DFT results

At the r2SCAN on HSE06 geometries level, the Rh<sub>i</sub> defect in diamond cubic Si (charge 0, spin 1/2, about C2v symmetry, nucleus: Si with 4 Si at 2.34 to 2.36 Å, 4.84 Å from the atom with the most spin, mean of 2 alike) (remark: sensitive to the k-mesh; the isotropic part lacks core polarization) shows a ²⁹Si isotropic hf coupling (A<sub>xx</sub> + A<sub>yy</sub> + A<sub>zz</sub>)/3 of 3.85 MHz and a silicon-29 dipolar hyperfine coupling constant (A∥ − A<sub>iso</sub>)/2 of 0.22 MHz.
At the hybrid DFT (HSE06) level, the F<sub>C</sub>–V<sub>C</sub> complex in 4H-SiC (4H polytype, charge +2, spin 1/2, on the quasi-cubic site of C and the quasi-cubic site of C, about C1 symmetry, nucleus: Si with 3 C at 1.86 to 1.91 Å and 1 Si at 2.60 Å, 3.2 Å from the atom with the most spin) (remark: the isotropic part lacks core polarization) shows a ²⁹Si isotropic hf coupling (A<sub>xx</sub> + A<sub>yy</sub> + A<sub>zz</sub>)/3 of -207 MHz and a silicon-29 dipolar hyperfine coupling constant (A∥ − A<sub>iso</sub>)/2 of -24.6 MHz.
At the DD-PBE0 on HSE06 geometries level, the O<sub>i</sub>–O<sub>i</sub> complex in α-quartz SiO<sub>2</sub> (charge +1, spin 1/2, about C2 symmetry, nucleus: Si with 4 O at 1.59 to 1.64 Å, 2.82 Å from the atom with the most spin, mean of 2 alike) (remark: the isotropic part lacks core polarization) shows a ²⁹Si isotropic hf coupling (A<sub>xx</sub> + A<sub>yy</sub> + A<sub>zz</sub>)/3 of -1.27 MHz and a silicon-29 dipolar hyperfine coupling constant (A∥ − A<sub>iso</sub>)/2 of -0.64 MHz.
According to PBEsol on HSE06 geometries, the Au<sub>Si</sub> defect in beta-Si<sub>3</sub>N<sub>4</sub> (#176) (charge +1, spin 1, about C1 symmetry, nucleus: Si with 4 N at 1.70 to 1.77 Å, 1.77 Å from the atom with the most spin) (remark: the isotropic part lacks core polarization) has a ²⁹Si isotropic hf coupling (A<sub>xx</sub> + A<sub>yy</sub> + A<sub>zz</sub>)/3 of 4.96 MHz and a silicon-29 dipolar hyperfine coupling constant (A∥ − A<sub>iso</sub>)/2 of -0.31 MHz.
According to DD-PBE0 on HSE06 geometries, C on N's site next to a vacancy of N in Si2N2O (Cmc21) (charge +3, spin 1/2, about C1 symmetry, nucleus: Si with 1 O at 1.61 Å and 3 N at 1.71 to 1.74 Å, 4.43 Å from the atom with the most spin) (remark: the isotropic part lacks core polarization) has a ²⁹Si isotropic hf coupling (A<sub>xx</sub> + A<sub>yy</sub> + A<sub>zz</sub>)/3 of -4.87 MHz and a silicon-29 dipolar hyperfine coupling constant (A∥ − A<sub>iso</sub>)/2 of -0.63 MHz.